DFT results

strontium ytterbium protactinium oxide (Sr<sub>2</sub>YbPaO<sub>6</sub>) in R-3m was studied in r2SCAN, where its average partial charge on strontium by Bader partitioning equals 1.65 e, its average partial charge on ytterbium by Bader partitioning equals 2.13 e, its average partial charge on protactinium by Bader partitioning equals 2.89 e and its average partial charge on oxygen by Bader partitioning equals -1.39 e.
In2IrO6 in Pnnm was studied in r2SCAN, where its average partial charge on indium by Bader partitioning equals 2.01 e, its average partial charge on iridium by Bader partitioning equals 2.31 e and its average partial charge on oxygen by Bader partitioning equals -1.06 e.
Within r2SCAN+rVV10, strontium yttrium gallium telluride (Sr<sub>2</sub>YGaTe<sub>5</sub>) in Cmc2<sub>1</sub> is found to have an average partial charge on strontium by Bader partitioning of 1.50 e, an average partial charge on yttrium by Bader partitioning of 1.86 e, an average partial charge on gallium by Bader partitioning of 0.66 e and an average partial charge on tellurium by Bader partitioning of -1.10 e.
Tl<sub>2</sub>Zn(SeO<sub>4</sub>)<sub>2</sub>·6H<sub>2</sub>O in P2<sub>1</sub>/c was studied in r2SCAN, where its average partial charge on thallium by Bader partitioning equals 0.85 e, its average partial charge on zinc by Bader partitioning equals 1.45 e, its average partial charge on hydrogen by Bader partitioning equals 0.64 e, its average partial charge on selenium by Bader partitioning equals 2.94 e and its average partial charge on oxygen by Bader partitioning equals -1.19 e.